Calculated properties

Li2TaNbSe6 (lithium tantalum niobium selenide) (space group R3, #146) / LDA / theoretical band gap 0.32 eV
AuOH (space group Fddd) / BLYP / theoretical band gap 0.00 eV
HfBr2, sheet / WC / theoretical band gap 0.84 eV
Al4SbAs3 (space group P-43m, #215), uniaxial ε_[001] = +3%, ε⊥ = 0 / GGA-PBEsol / theoretical band gap 0.65 eV
rhombohedral barium titanium oxide, external pressure of 4 GPa / HSEsol / theoretical band gap 3.72 eV [expt.: BaTiO3 (P4mm): band gap = 3.3 eV (n-type)]
Cd2Zn3S3Se2 (space group R3m), +1.6% biaxial strain in the (0001) plane / r2SCAN+rVV10 / theoretical band gap 1.73 eV
Hf2NbNiSi4 (hafnium niobium nickel silicide) (space group Pm, #6) / GGA-PBEsol / theoretical band gap 0.00 eV
InGe2SbS5, nanosheet, in-plane εxx = εyy = +2.4% / HSE06@PBE / theoretical band gap 1.18 eV
elemental selenium (space group P3121, #152), +2% equibiaxial strain in (0001), other strain components zero / PBE+D3(BJ) / theoretical band gap 0.54 eV [expt.: unstrained Se (hexagonal, P3121): band gap = 1.79 eV (polycrystal, 298 K, indirect, from fit to absorption edge, photovoltaic absorption edge)]
HfZrGe2O8 (space group C2/m), +1% uniaxial strain along [010] / GGA-PBEsol / theoretical band gap 1.29 eV
PbGe7 (lead germanide) (space group Pmm2, #25) / GGA-PBE / theoretical band gap 0.00 eV
HBr phase III (space group Cmc21) / HSE06@PBE / theoretical band gap 5.87 eV
Sc2InGaO6 (scandium indium gallium oxide) (space group P-3m1, #164) / r2SCAN0 / theoretical band gap 4.87 eV
AlB3N2P2 (space group R3m, #160) / B3LYP / theoretical band gap 2.34 eV
BaPb2As2O8 (space group P1, #1), (010) in-plane biaxial strain of -2% / PBE0@PBE / theoretical band gap 5.48 eV
W-Mo compound WMo2 (space group P-3m1, #164) / PW91 / theoretical band gap 0.00 eV
CdPbSe2 (cadmium lead selenide) (space group P4/mmm, #123) / GGA-PBEsol / theoretical band gap 0.00 eV
MnNiAgCd (space group P4mm) / LAK / theoretical band gap 0.00 eV
ZnCdGa4O8 (zinc cadmium gallium oxide) (space group F-43m, #216), external pressure of 2.5 GPa / LDA / theoretical band gap 2.06 eV
SnSi4Ge5 (space group I-4, #82) / r²SCAN / theoretical band gap 0.78 eV
pyrochlore cadmium pyroantimonate / r²SCAN / theoretical band gap 1.02 eV
Li2Zn2PAs (space group R3m, #160), (0001) in-plane biaxial strain of +3.6% / AM05 / theoretical band gap 0.77 eV
GaAlN2 (gallium aluminum nitride) (space group P3m1, #156), 17% unlike-species pairs, P3m1 ordering / SCAN / theoretical band gap 3.16 eV
BaCdF2Cl2 (space group R-3m, #166), in the BaHgF2Cl2 lattice / GGA-PBEsol / theoretical band gap 2.99 eV